r2SCAN on PBEsol geometries predicts that randomly distributed substitutional Sb on Al sites in AlRu [Pm-3m, no. 221] (6.1 per 100 lattice sites, or 12% of the Al sites) has a Fermi-level DOS per atom of 0.69 states/(eV atom).
r2SCAN on PBEsol geometries predicts that randomly placed Si vacancies in Co2Si [Pnma] (3.1 per 100 lattice sites, or 9% of the Si sites, begun with parallel moments) (remark: any ferromagnetism of this host is weak, and may not be real; this functional tends to overestimate metals' moments) has a Fermi-level DOS per atom of 0.62 states/(eV atom).